Computed values

| Formula | Case | Functional | Remark | Result |
|---|---|---|---|---|
| ZnMe2 adsorbed on bare Mo(110) | non-dissociative adsorption, θ = 0.89 nm⁻² | rev-vdW-DF2 | the same calculation in r2SCAN+rVV10 missed its lab check; at best metastable, as a reacted form is lower in r2SCAN+rVV10 | adsorption energy, negative when adsorption is favourable -1.33 eV |
| OH-terminated α-cristobalite SiO2(101) bearing 4.9 single Si–OH groups per square nanometer | O atom (in C5H13O2Si; bonded to C and Si; accepting an H bond from O; one of 2 alike) of the adsorbed product of the step O-H* + Si(nPr)(OMe)3 → O-Si(nPr)(OMe)2* + MeOH, adsorbed at a surface density of 0.61 × 10¹⁴ per cm² | r2SCAN ΔSCF on r2SCAN+rVV10 geometries | not checked against measurements; the product may have lower forms | core-level O 1s binding-energy shift (relative to O bonded to C and Si in gaseous Si(nPr)(OMe)3) 0.49 eV; initial-state part of the O 1s shift (relative to O bonded to C and Si in gaseous Si(nPr)(OMe)3) 1.28 eV; final-state (screening) part of the O 1s shift (relative to O bonded to C and Si in gaseous Si(nPr)(OMe)3) -0.79 eV |